Computed values

triclinic Ni2CoSbO6 in P1, #1 was studied in r²SCAN+U, where its average QTAIM charge of Ni equals 1.33 e, its average QTAIM charge of Co equals 1.77 e, its average QTAIM charge of Sb equals 3.02 e and its average QTAIM charge of O equals -1.24 e. Within DFT (r2SCAN), tetragonal Hf2TiPt4Sb4 in I-42m, #121 is found to have an average QTAIM charge of Hf of 1.82 e, an average QTAIM charge of Ti of 1.57 e, an average QTAIM charge of Pt of -1.45 e and an average QTAIM charge of Sb of 0.15 e. rhombohedral CsTl2Mn3Cl9 in R-3m, #166 was studied in r²SCAN+U+rVV10, where its average QTAIM charge of Cs equals 0.87 e, its average QTAIM charge of Tl equals 0.82 e, its average QTAIM charge of Mn equals 1.44 e and its average QTAIM charge of Cl equals -0.76 e. cubic Sc2MgAg in Fm-3m, #225 was studied in DFT (r2SCAN), where its average QTAIM charge of Sc equals 1.32 e, its average QTAIM charge of Mg equals 0.22 e and its average QTAIM charge of Ag equals -2.87 e. Within r²SCAN+U+rVV10, TlAgMnCl5 in P-1 is found to have an average QTAIM charge of Tl of 0.80 e, an average QTAIM charge of Ag of 0.80 e, an average QTAIM charge of Mn of 1.48 e and an average QTAIM charge of Cl of -0.62 e. Within DFT (r2SCAN), orthorhombic Ba2Ir3Al9 in Cmcm, #63 is found to have an average QTAIM charge of Ba of 1.04 e, an average QTAIM charge of Ir of -4.36 e and an average QTAIM charge of Al of 1.22 e. Ti4InSb in C2/m was studied in DFT (r2SCAN), where its average QTAIM charge of Ti equals 0.60 e, its average QTAIM charge of In equals -1.01 e and its average QTAIM charge of Sb equals -1.40 e. Within DFT (r2SCAN), monoclinic K2Ca2WO6 in C2/m, #12 is found to have an average QTAIM charge of K of 0.85 e, an average QTAIM charge of Ca of 1.56 e, an average QTAIM charge of W of 3.10 e and an average QTAIM charge of O of -1.32 e. monoclinic Fe4OF7 in Cm, #8 was studied in r²SCAN+U, where its average QTAIM charge of Fe equals 1.70 e, its average QTAIM charge of O equals -1.21 e and its average QTAIM charge of F equals -0.80 e. Within r²SCAN+rVV10, orthorhombic LiAgPbBr4 in Imma, #74 is found to have an average QTAIM charge of Li of 0.92 e, an average QTAIM charge of Ag of 0.51 e, an average QTAIM charge of Pb of 1.18 e and an average QTAIM charge of Br of -0.65 e. Within r²SCAN+rVV10, monoclinic C17H16O3 in Pc, #7 is found to have an average QTAIM charge of C of 0.15 e, an average QTAIM charge of H of 0.05 e and an average QTAIM charge of O of -1.15 e. trigonal Nb3Mn8Rh in P3m1, #156 was studied in DFT (r2SCAN), where its average QTAIM charge of Nb equals 0.72 e, its average QTAIM charge of Mn equals -0.15 e and its average QTAIM charge of Rh equals -0.99 e. monoclinic In7Sn2Bi3 in P2/m, #10 was studied in r²SCAN+rVV10, where its average QTAIM charge of In equals 0.09 e, its average QTAIM charge of Sn equals -0.08 e and its average QTAIM charge of Bi equals -0.16 e. tetragonal YbCo2Si2 in I4/mmm, #139 was studied in DFT (r2SCAN), where its average QTAIM charge of Yb equals 1.49 e, its average QTAIM charge of Co equals -0.63 e and its average QTAIM charge of Si equals -0.11 e. triclinic Ni8GeSi7 in P-1, #2 was studied in DFT (r2SCAN), where its average QTAIM charge of Ni equals -0.47 e, its average QTAIM charge of Ge equals 0.20 e and its average QTAIM charge of Si equals 0.50 e. Within DFT (r2SCAN), tetragonal LaPdCuSi2 in I-4m2, #119 is found to have an average QTAIM charge of La of 1.55 e, an average QTAIM charge of Pd of -0.87 e, an average QTAIM charge of Cu of -0.18 e and an average QTAIM charge of Si of -0.25 e.